orthorhombic Y₄Pt₃Ga [Pmm2]; DFT-r2SCAN; interband ε2 (0.5 eV) 73; interband ε2 (0.75 eV) 51; interband ε2 (1 eV) 35; interband ε2 (1.25 eV) 26; interband ε2 (1.5 eV) 22; interband ε2 (2 eV) 10
zinc-blende HgTe; r²SCAN+rVV10; interband ε2 (3 eV) 7.5; interband ε2 (5 eV) 7.5